| Formula | System | Functional | Remark | Shortest bond length C-H [Å] | Longest bond length C-H [Å] | Bond length C-N [Å] | Height above the adsorbate-free surface's top heavy atom [Å] |
|---|---|---|---|---|---|---|---|
| bare InP(110) | C atom (in C2H6N; bonded to 3 H and N; one of 2 alike) of the adsorbed product of the step Ti(NMe2)4 → Ti(NMe2)3* + NMe2*, coverage 0.68 per nm² | r2SCAN+rVV10 | the product may have lower forms | 1.09 | 1.10 | 1.44 | 2.1 |